Calculated properties

Crystal & System & Theory & Remark & Result \\
\hline
W_5/θ-TaN(0001):NH (1 ML, on the next N sites) & - & DFT-PBEsol & an idealized termination; the same calculation in r2SCAN+rVV10 missed its lab check; reactions weren't searched for, so a lower one may exist & energy of the configuration with broken surface bonds relative to the lowest-energy intact one -2.95 eV \\
amorphous phase of In-Ga-Zn-O with 5:1:6 cation stoichiometry & Zn atom (neighbours O at 1.97, 1.98 and 2.12 Å; H at 1.60 Å; nearest metal Zn at 2.59 Å; 1.6 Å from the defect) at interstitial H (charge -1; as H on metal; nearest metals Zn at 1.6 Å, Zn at 1.7 Å, In at 2.7 Å, In at 3.4 Å and Ga at 3.6 Å) & HSE06 ΔSCF on r2SCAN geometries & not checked against measurements; a learned potential made the glass; usually not the lowest form at this charge; includes a lasting rearrangement of the glass; without the cell's charged background, about 0.2 eV higher per unit of positive charge & core-electron binding energy shift ΔCEBE of Zn 2p from the Zn mean in the defect-free film 0.15 eV \\
Pd4/Cu(111) & best structure from the search, no reaction with the substrate & r2SCAN+rVV10 & this method missed its lab check; a larger cell may hold a lower, longer shape; this method wrongly makes the bulk metal magnetic & formation energy per metal atom (reference: bulk metal) 0.51 eV \\
Cl atom elimination from TaCl2Br3 upon gas-phase electron capture to leave the TaClBr3⁻ anion & - & r2SCAN-D4//ωB97X-D3(BJ) & not checked against measurements & reaction threshold energy from thermochemistry at 0 K 1.78 eV \\
Zn + As system (two neutral atoms in free space) & lowest-energy electronic solution found, head-on encounter, energy as E_CM & scalar-relativistic ωB97M-V & not checked against measurements & minimum approach distance at an energy of 1000 eV 0.575 Å; minimum approach distance at an energy of 3000 eV 0.4003 Å \\
SiO2(101) (α-cristobalite, 4.9 single silanols/nm²) & band of the C-C stretch of CH2 bonded to C and Si (mixed with the rock of CH3 bonded to C; C-C stretch of CH3 bonded to C; the lower in wavenumber of 2 such; one mode per cell) at the reacting site after the step O-H* + Si(nPr)(OMe)3 → O-Si(nPr)(OMe)2* + MeOH, simulation cell of 1.6 nm² & rev-vdW-DF2 & not checked against measurements; the product may have lower forms & infrared band strength per cell for out-of-plane polarisation 0.1 km/mol \\
the reaction Ru(acac)2(CO)2* + H* → Ru(acac)(CO)2* + Hacac* on Ru(0001) & Hacac: acetylacetone (enol), acac: acetylacetonate & r2SCAN+rVV10//rev-vdW-DF2 & the same calculation in rev-vdW-DF2 missed its lab check; a lower path, on which other bonds change too, may exist; only an estimate, as no saddle converged & activation barrier with respect to the separately adsorbed reactants 1.30 eV \\
cyclo[C(CH3)CH2CH2CHCHCH] adsorbed on Mo(110) & - & rev-vdW-DF2 & this method missed its lab check on binding energies & adsorption Gibbs free energy ΔG_ads(T, p) at T = 200 °C and p = 10 Pa, harmonic approximation -1.26 eV; adsorption Gibbs free energy ΔG_ads(T, p) at T = 300 °C and p = 10 Pa, harmonic approximation -0.96 eV; adsorption Gibbs free energy ΔG_ads(T, p) at T = 400 °C and p = 10 Pa, harmonic approximation -0.66 eV \\